HSE06 hybrid DFT predicts that Mg₃S₃TeZn (Pm, No. 6) has a computed band gap E_g of 2.90 eV.
HSE06 hybrid DFT predicts that AgCl₆FrGaK (F4̄3m, No. 216) (fixed FrKScAgCl₆ cell) has a computed band gap E_g of 2.63 eV.
MGGAC predicts that Fe₄Pt (I4/m, No. 87) (FM configuration) has a computed band gap E_g of 0.00 eV.
r2SCAN meta-GGA predicts that ordered CdSe₀.₅Te₀.₅ (P3m1, No. 156) has a computed band gap E_g of 0.67 eV.